DFT results

crystal	space group	method	result
Ba6Y2Co4O15	P2/c	HSE06	sizes of the largest moments within atomic spheres (Co) 2.87 μB; sizes of the largest moments within atomic spheres (O) 0.26 μB
WTeBr9	P21/m	HSE06	sizes of the largest moments within atomic spheres (W) 0.64 μB